Simulation summary

With r²SCAN+rVV10, we obtain for C5H6ClN3O (space group P21/c) a size of the Cl NMR quadrupolar coupling CQ of 66.1 MHz and a maximum chlorine nuclear quadrupole resonance (NQR) frequency of 33.2 MHz. With r²SCAN+rVV10, we obtain for the francium nickel vanadium sulfide Fr2NiVS4 (space group Fddd) an E_form of -1.20 eV/atom. With r²SCAN+rVV10, we obtain for ordered InSe0.75S0.25 (space group Pmn21) a minimum In–S interatomic distance of 2.47 Å and a minimum In–Se interatomic distance of 2.58 Å. Calculations on the yttrium silver fluoride YAg6F12 (space group R-3) with DFT-r2SCAN yield a site-resolved magnetic moment (Ag) of 0.32 μ_B. Calculations on the barium manganese oxide Ba8Mn8O21 (space group Pm) with r²SCAN+U yield an E_form of -2.56 eV/atom. Calculations on intermetallic V2AuAl (space group P4/mmm) with DFT-r2SCAN yield an incompressibility of 145 GPa. With DFT-r2SCAN, we obtain for intermetallic NbPd8Cu2 (space group C2/m) a R at λ = 450 nm of 63 %, a R at λ = 550 nm of 66 %, a R at λ = 633 nm of 69 % and a R at λ = 650 nm of 69 %. Calculations on the silver magnesium fluoride Ag3Mg4F12 (space group Im-3) with DFT-r2SCAN yield an interband contribution to ε2 at 3 eV of 1.1 and an interband contribution to ε2 at 5 eV of 0.16.